- a-In-Zn-O (cation ratio In:Zn = 2:1), O atom (bonded to 3 In; 2.93 Å from the defect) at two interstitial H from a split H2 (charge 0; as one H on metal and a hydroxyl; the metals nearest to either H are Zn at 1.6 Å, Zn at 1.7 Å, In at 2.6 Å, Zn at 2.6 Å and In at 2.6 Å): HSE06 on r²SCAN geometries (remark: such values missed their lab check; a learned potential made the glass) ¹⁷O quadrupolar coupling constant C_Q -3.25 MHz
- a-Ga-Zn-O (cation ratio Ga:Zn = 1:2), O atom (neighbours Zn at 1.84 Å (which has 3 O), Zn at 1.98 Å (4 O), Zn at 2.00 Å (4 O), Zn at 2.02 Å (4 O); 3.3 Å from the defect) at an O vacancy (charge +2; the missing O was bonded to 4 Zn; nearest metals Zn at 2.4 Å, Zn at 2.5 Å, Zn at 2.7 Å, Zn at 2.8 Å and Zn at 3.2 Å): r²SCAN (remark: not checked against measurements; a learned potential made the glass; without the cell's charged background, about 0.2 eV higher per unit of positive charge; with the core hole its sign may differ) ΔE_B(O 1s, initial state) with respect to the pristine-film O average 0.64 eV, initial-state oxygen 1s core-electron binding energy minus that of the same atom without the defect 0.41 eV
- TiN(111) with a full NH adlayer extending the nitrogen sublattice, surface Ti atom (bonded to 3 N, and to 2 Cl of the adsorbate; 1.0 Å above the adsorbate-free surface's top heavy atom) beside reacted Cl2 (split into 2 × Cl (on Ti)), adsorption density 1.08 nm⁻²: r²SCAN on r²SCAN+rVV10 geometries (remark: an idealized termination; other products may be lower) atoms-in-molecules (AIM) charge on Ti in the ground state 2.09 e, final-state Bader charge of Ti, including the core-hole charge 1.74 e
- gaseous EtC≡CEt, name: 3-hexyne: binary-encounter-Bethe (BEB) theory on G0W0 levels//ωB97X-D3(BJ) (remark: not checked against measurements) total electron-impact ionization cross section Q_ion(70 eV) 16.1 Å², total electron-impact ionization cross section Q_ion(100 eV) 15.6 Å², total electron-impact ionization cross section Q_ion(200 eV) 12.2 Å², total electron-impact ionization cross section Q_ion(500 eV) 7.10 Å², total electron-impact ionization cross section Q_ion(1000 eV) 4.28 Å²